Calculated properties

We ran DFT (PBEsol) on CaZnGe2O6 (R-3, No. 148) and found that its average electron effective mass is 0.37 m₀.
We ran r2SCAN meta-GGA on BaCaCdAs2 (Cmc21) and found that its formation energy is -1.19 eV/atom.